ordered Na0.5Li0.5VO3 in C2/c (+2% biaxial strain in the (001) plane, other dimensions held) was studied in DFT-PBEsol, where its average nearest-neighbour interatomic distance equals 1.784 Å, its minimum distance from V to its nearest neighbors equals 1.652 Å and its longest V–neighbour distance in the first coordination sphere equals 1.790 Å.
A 2D sheet of rhodium(IV) oxide (RhO2) (+2% biaxial strain in its plane) was studied in DFT-PBEsol, where its average nearest-neighbour interatomic distance equals 1.998 Å, its separation of the outermost nuclei along the surface normal equals 1.765 Å, its minimum distance from O to its nearest neighbors equals 1.998 Å and its longest O–neighbour distance in the first coordination sphere equals 1.998 Å.
WTi3Si4 in Pmm2 (-4.5% uniaxial strain along [001], other dimensions held) was studied in DFT-PBE, where its average nearest-neighbour interatomic distance equals 2.611 Å, its minimum distance from Ti to its nearest neighbors equals 2.607 Å and its longest Ti–neighbour distance in the first coordination sphere equals 2.992 Å.
Within DFT-PBEsol, SrIrO3 in Pm-3m (on the lattice of SrCoO3) is found to have an average nearest-neighbour interatomic distance of 2.044 Å and a ⟨d_NN⟩ (Ir site, 6-fold coordination) of 1.887 Å.
Pb2HfSnO6 in P4/mmm (on the lattice of Pb2TiSnO6) was studied in DFT (r2SCAN), where its average nearest-neighbour interatomic distance equals 2.165 Å and its ⟨d_NN⟩ (Hf site, 6-fold coordination) equals 2.011 Å.
Within DFT-PBEsol, ordered Si0.5Sn0.5 in R3m (+5.4% shear strain between [1-100] and [11-20]) is found to have an average nearest-neighbour interatomic distance of 2.515 Å, a minimum distance from Si to its nearest neighbors of 2.349 Å and a longest Si–neighbour distance in the first coordination sphere of 2.609 Å.
Within DFT-PBEsol, BC2N in P2221 (+2% uniaxial strain along [001], other dimensions held) is found to have an average nearest-neighbour interatomic distance of 1.558 Å, a minimum distance from B to its nearest neighbors of 1.581 Å and a longest B–neighbour distance in the first coordination sphere of 1.591 Å.
dinickel germanide (Ni2Ge) in P63/mmc (on the lattice of Pt2Ge) was studied in DFT-PBEsol, where its average nearest-neighbour interatomic distance equals 2.570 Å and its average distance from the Ni site to its first coordination shell equals 2.794 Å.
Within DFT-PBE, CdSnSSe in P4/mmm (on the lattice of PbSnSSe) is found to have an average nearest-neighbour interatomic distance of 3.012 Å and a ⟨d_NN⟩ (Cd site, 6-fold coordination) of 3.023 Å.
Within DFT-PBE, ZrSn3S8 in R-3m (-3% uniaxial strain along [0001], other dimensions held) is found to have an average nearest-neighbour interatomic distance of 2.588 Å, a minimum distance from S to its nearest neighbors of 2.581 Å and a longest S–neighbour distance in the first coordination sphere of 2.597 Å.
PbSn4Te5 in I4/mmm (+3% biaxial strain in the (100) plane, other dimensions held) was studied in DFT (r2SCAN), where its average nearest-neighbour interatomic distance equals 3.220 Å, its minimum distance from Te to its nearest neighbors equals 3.203 Å and its longest Te–neighbour distance in the first coordination sphere equals 3.367 Å.
MoSi3C4 in P3m1 (+4.5% shear strain between [11-20] and [1-100]) was studied in DFT-PBEsol, where its average nearest-neighbour interatomic distance equals 1.890 Å, its minimum distance from Si to its nearest neighbors equals 1.871 Å and its longest Si–neighbour distance in the first coordination sphere equals 1.918 Å.
Within DFT-PBEsol, rhombohedral bismuth iron oxide (+1.5% biaxial strain in the (0001) plane, other dimensions held) is found to have an average nearest-neighbour interatomic distance of 2.018 Å, a minimum distance from Bi to its nearest neighbors of 2.296 Å and a longest Bi–neighbour distance in the first coordination sphere of 2.484 Å.
Within DFT-PBE, SnGeSi in Cm (+1.6% biaxial strain in the (001) plane, other dimensions held) is found to have an average nearest-neighbour interatomic distance of 2.505 Å, a minimum distance from Si to its nearest neighbors of 2.389 Å and a longest Si–neighbour distance in the first coordination sphere of 2.647 Å.
GeCO4 in P4/nbm (on the lattice of SnCO4) was studied in DFT-PBE, where its average nearest-neighbour interatomic distance equals 1.549 Å and its ⟨d_NN⟩ (Ge site, 8-fold coordination) equals 2.251 Å.
Ir2PdNiSi4 in Pm (+3% shear strain between [100] and [010]) was studied in DFT-PBE, where its average nearest-neighbour interatomic distance equals 2.385 Å, its minimum distance from Si to its nearest neighbors equals 2.354 Å and its longest Si–neighbour distance in the first coordination sphere equals 2.882 Å.
NbSSe in P-6m2 (+3% uniaxial strain along [0001], other dimensions held) was studied in PBE+D3(BJ), where its average nearest-neighbour interatomic distance equals 2.522 Å, its minimum distance from Nb to its nearest neighbors equals 2.464 Å and its longest Nb–neighbour distance in the first coordination sphere equals 2.602 Å.
Within DFT-PBEsol, alpha-aluminium trifluoride in R-3c (+0.75% shear strain between [1-100] and [11-20]) is found to have an average nearest-neighbour interatomic distance of 1.807 Å, a minimum distance from Al to its nearest neighbors of 1.805 Å and a longest Al–neighbour distance in the first coordination sphere of 1.811 Å.
Within DFT-PBEsol, ordered Ba0.5Sr0.5TiO3 in Fm-3m (+3% uniaxial strain along [111], other dimensions held) is found to have an average nearest-neighbour interatomic distance of 2.145 Å, a minimum distance from Ba to its nearest neighbors of 2.781 Å and a longest Ba–neighbour distance in the first coordination sphere of 2.836 Å.
Within DFT-PBEsol, SnCd3S4 in Cmmm (on the lattice of SnGe3S4) is found to have an average nearest-neighbour interatomic distance of 2.695 Å and a ⟨d_NN⟩ (Cd site, 6-fold coordination) of 2.705 Å.
Within DFT (r2SCAN), Sr2InVO6 in Fm-3m (+2.25% shear strain between [110] and [001]) is found to have an average nearest-neighbour interatomic distance of 2.077 Å, a minimum distance from V to its nearest neighbors of 1.870 Å and a longest V–neighbour distance in the first coordination sphere of 1.870 Å.
A sheet of HfSe2 (on the lattice of HfS2) was studied in DFT-PBEsol, where its average nearest-neighbour interatomic distance equals 2.638 Å, its separation of the outermost nuclei along the surface normal equals 3.249 Å and its ⟨d_NN⟩ (Se site, 3-fold coordination) equals 2.638 Å.
CsTaS3 in P63mc (on the lattice of CsTaSe3) was studied in DFT (r2SCAN), where its average nearest-neighbour interatomic distance equals 2.619 Å and its ⟨d_NN⟩ (S site, 2-fold coordination) equals 2.511 Å.
Within DFT-PBE, MgGePBi in R3m (+1.6% uniaxial strain along [1-100], other dimensions held) is found to have an average nearest-neighbour interatomic distance of 2.713 Å, a minimum distance from Mg to its nearest neighbors of 2.737 Å and a longest Mg–neighbour distance in the first coordination sphere of 2.737 Å.
Within DFT-PBE, CuAu-type In0.5Ga0.5As (+1.5% biaxial strain in the (001) plane, other dimensions held) is found to have an average nearest-neighbour interatomic distance of 2.583 Å, a minimum distance from In to its nearest neighbors of 2.675 Å and a longest In–neighbour distance in the first coordination sphere of 2.675 Å.
ScIn2GaO6 in R3 (+3% biaxial strain in the (10-10) plane, other dimensions held) was studied in DFT-PBEsol, where its average nearest-neighbour interatomic distance equals 2.077 Å, its minimum distance from Ga to its nearest neighbors equals 1.989 Å and its longest Ga–neighbour distance in the first coordination sphere equals 2.162 Å.
Within DFT-PBE, YAlSi2O7 in C2 (on the lattice of YScSi2O7) is found to have an average nearest-neighbour interatomic distance of 1.755 Å and a ⟨d_NN⟩ (Al site, 6-fold coordination) of 2.050 Å.
Within DFT-PBEsol, ordered Hf0.5Ti0.5NbN2 in P2/m (+2% uniaxial strain along [010], other dimensions held) is found to have an average nearest-neighbour interatomic distance of 2.168 Å, a minimum distance from Nb to its nearest neighbors of 2.189 Å and a longest Nb–neighbour distance in the first coordination sphere of 2.248 Å.
Within DFT-PBE, Sr2Ge2As3Cl3 in Cm (on the lattice of Sr2Sn2As3Cl3) is found to have an average nearest-neighbour interatomic distance of 2.709 Å and an average distance from the Ge site to its first coordination shell of 2.914 Å.
SbZn3 in Pm-3m (on the lattice of TiZn3) was studied in DFT-PBEsol, where its average nearest-neighbour interatomic distance equals 2.727 Å and its ⟨d_NN⟩ (Sb site, 12-fold coordination) equals 2.727 Å.
elemental bismuth-IV (+1.6% biaxial strain in the (001) plane, other dimensions held) was studied in DFT-PBEsol, where its average nearest-neighbour interatomic distance equals 3.302 Å, its minimum distance from Bi to its nearest neighbors equals 3.274 Å and its longest Bi–neighbour distance in the first coordination sphere equals 3.782 Å.
ordered Ga0.5Al0.5Sb in Pmc21 (+5.4% shear strain between [100] and [010]) was studied in DFT-PBE, where its average nearest-neighbour interatomic distance equals 2.673 Å, its minimum distance from Al to its nearest neighbors equals 2.673 Å and its longest Al–neighbour distance in the first coordination sphere equals 2.713 Å.